First-principles data

[HSE] MgB7 (space group Imma, orthorhombic): net moment = 0.00 μB/atom
[r²SCAN] Li5Ni4GaTi2O12 (space group C2, monoclinic), (1 3 -3) facet: surface energy = 0.94 J/m2
[HSE] Ca3PdO4 (space group Cmce, orthorhombic): calculated band gap = 3.05 eV
[r²SCAN] LiSrCu2Sb2 (space group P-3m1): phonon-limited resistivity at 300 K = 26.6 μΩ cm
[r²SCAN] YZrN2 (space group R-3m, rhombohedral): energy of formation = -1.97 eV/atom
[r²SCAN] MgMo5O8 (space group P21/c, monoclinic): bulk modulus = 168 GPa
[HSE] ZrSi2O6 (space group C2/c, monoclinic): calculated band gap = 6.79 eV
[r²SCAN] BeGeS2Cl2 (space group I41/a, tetragonal): shear modulus = 8 GPa, Young's modulus = 21 GPa
[r²SCAN+rVV10] BiInGe2Te6 (space group R3, rhombohedral): bulk modulus = 25 GPa
[DD-RSH-CAM] MgAlF5 (space group Immm, orthorhombic): calculated band gap = 14.29 eV
[r²SCAN] InGaVO4 (space group R3m): density = 5.93 g/cm³, energy above competing phases = 149 meV/atom, cohesive energy = 5.03 eV/atom, states at Fermi level = 0.09 per eV per atom
[r²SCAN] Nb2B (space group P42/mnm, tetragonal), (1 1 0) facet: work function = 3.30 eV